| formula | symmetry | functional | theoretical energy band gap [eV] |
|---|---|---|---|
| tetragonal MgHgGe2As4 | I-4, no. 82 | HSE06 | 0.64 |